{"compound": "layered hexagonal (held flat) Al0.67Sc0.33N with Ti on 8.33% of the cation sites and C on 8.33% of the anion sites", "system": "stress-free, one quasi-random Al28Sc16Ti4C4N44 cell", "method": "HSE06 on r2SCAN+rVV10 geometries", "remark": "not checked against measurements", "VBO vs. wurtzite phase, anion-site alignment [eV]": 0.96, "ΔEc relative to wurtzite (anion-aligned) [eV]": -0.70}